Computed values

We ran r2SCAN meta-GGA on a neutral H interstitial in Zr5C3N2 in R-3m (40-atom cell, from the pure elements) and found that its formation energy E_f is 1.14 eV.
When a neutral Sn monovacancy in monoclinic MgZn3Sn2O8 in C2/m (relative to the pure elements, supercell of 28 atoms) is calculated with optB88-vdW (remark: doubtful: it includes the strain energy of another functional's geometry), the formation energy E_f is 9.51 eV.
We ran HSE06 hybrid DFT on the neutral Cl self-interstitial in trigonal RbNiInCl6 in P312 (relative to the pure elements, supercell of 27 atoms) (remark: doubtful: it includes the strain energy of another functional's geometry) and found that its formation energy E_f is 1.40 eV.
When neutral Te on the S site (site 3 of 3) in a sheet of Hf2S3Te (relative to the pure elements, supercell of 36 atoms) is calculated with DFT (PBEsol), the formation energy E_f is 1.32 eV.
We ran DFT (PBEsol) on a neutral Se vacancy in LiCuIn2Se4 in I-42m (32-atom cell, from the pure elements) and found that its formation energy E_f is 2.35 eV.
We ran HSE06 hybrid DFT on a neutral N monovacancy in orthorhombic MgZr3N in Pmmm (relative to the pure elements, supercell of 30 atoms) (remark: doubtful: it includes the strain energy of another functional's geometry) and found that its formation energy E_f is 4.35 eV.
When a neutral Mn-on-Br antisite in K4MnBr6 in R-3c (44-atom cell, from the pure elements) is calculated with HSE06 hybrid DFT, the formation energy E_f is 5.98 eV.
We ran PET-OMAD-S (machine-learned potential) on a neutral N monovacancy (4-fold site) in trigonal In5AlN2As4 in P3m1 (relative to the pure elements, supercell of 36 atoms) and found that its formation energy E_f is -0.32 eV.
We ran PET-OMAD-S (machine-learned potential) on a neutral Te monovacancy (5-fold site) in tetragonal CaLa6Te8 in I4/mmm (relative to the pure elements, supercell of 30 atoms) and found that its formation energy E_f is 3.00 eV.
We ran HSE06 hybrid DFT on a neutral interstitial O atom in trigonal Nb10Sn7 in P-31m (Sn-rich limit, 34-atom supercell) (remark: doubtful: it includes the strain energy of another functional's geometry) and found that its formation energy E_f is -1.97 eV.
When a neutral Zn interstitial in ZnTe in P-3m1 (36-atom cell, Zn-rich) is calculated with HSE06+D3(BJ) (remark: doubtful: it includes the strain energy of another functional's geometry), the formation energy E_f is 1.52 eV.
We ran r2SCAN+D3(BJ)-ATM+SOC on neutral Ti on the Pt site (site 1 of 2) in monoclinic HfTiPt2Se8 in C2 (relative to the pure elements, supercell of 36 atoms) (remark: doubtful: it includes the strain energy of another functional's geometry) and found that its formation energy E_f is -2.66 eV.
We ran DFT (PBEsol) on a neutral Pt monovacancy (10-fold site) in tetragonal Pt5SnSb in P4/mmm (relative to the pure elements, supercell of 28 atoms) and found that its formation energy E_f is 0.76 eV.
We ran DFT-LDA on a neutral Li vacancy in LiPd2 in Fd-3m (24-atom cell, Li-rich) (remark: doubtful: it includes the strain energy of another functional's geometry) and found that its formation energy E_f is 2.76 eV.
We ran DFT (PBEsol) on a neutral Te vacancy (site 2 of 2) in La8P3NTe4 in R-3m (32-atom cell, from the pure elements) and found that its formation energy E_f is 3.70 eV.
We ran PET-OMat-S (machine-learned potential) on a neutral Ta monovacancy (next to 6 Co and 6 Ru) in monoclinic Ta2NbRu4Co5 in Pm (relative to the pure elements, supercell of 24 atoms) and found that its formation energy E_f is 4.11 eV.
When a neutral O monovacancy (site 3 of 5) in triclinic ScAgH4Cr2O10 in P-1 (relative to the pure elements, supercell of 36 atoms) is calculated with HSE06 hybrid DFT, the formation energy E_f is 1.05 eV.
When a neutral Si monovacancy (next to 2 Cu and 1 Si) in monoclinic Ba3Cu2Si4 in C2/m (relative to the pure elements, supercell of 27 atoms) is calculated with HSE06 hybrid DFT (remark: doubtful: it includes the strain energy of another functional's geometry), the formation energy E_f is 1.35 eV.
We ran DFT (PBEsol) on a neutral Ti monovacancy in monoclinic HfZr2TiN4 in C2/m (relative to the pure elements, supercell of 32 atoms) and found that its formation energy E_f is 3.04 eV.
When a neutral Hg monovacancy in orthorhombic MgCd2HgSe4 in Pmm2 (relative to the pure elements, supercell of 32 atoms) is calculated with HSE06 hybrid DFT (remark: doubtful: it includes the strain energy of another functional's geometry), the formation energy E_f is 3.66 eV.
When neutral Ge on the S site (site 2 of 4) in rhombohedral GeSb2S4 in R3m (relative to the pure elements, supercell of 28 atoms) is calculated with rev-vdW-DF2, the formation energy E_f is 1.20 eV.
We ran HSE06+D3(BJ) on neutral Ti on the Te site (site 2 of 7) in trigonal Zr3TiSeTe7 in P3m1 (relative to the pure elements, supercell of 36 atoms) (remark: doubtful: it includes the strain energy of another functional's geometry) and found that its formation energy E_f is 4.39 eV.
When neutral Rh on the Ni site in tetragonal Rh3Ni in I4/mmm (Rh-rich limit, 32-atom supercell) is calculated with HSE06 hybrid DFT (remark: doubtful: it includes the strain energy of another functional's geometry), the formation energy E_f is -0.17 eV.
When a neutral Hf interstitial in CaHf3N4 in P63/mmc (48-atom cell, from the pure elements) is calculated with r2SCAN+SOC (remark: doubtful: it includes the strain energy of another functional's geometry), the formation energy E_f is 7.69 eV.